Simulation summary

When Sr2Pb2ZrSnTi2O12 [I4mm, No. 107] is calculated with r2SCAN meta-GGA (remark: doubtful: it includes the strain energy of another functional's geometry), the energy of mixing from SrPbZrTiO6 and SrPbSnTiO6 in the P4mm structure is -5.470 meV/atom.